TbCu4Au (F-43m): calculated and measured properties

Lattice constant a: calculated: GGA-PBEsol 7.009 Å; GGA-PBE 7.157 Å | lab: 7.134 Å (AuBe5 type, 298 K, annealed at 500 C, value read from a graph, X-ray powder diffraction); 7.175 Å (AuBe5 type)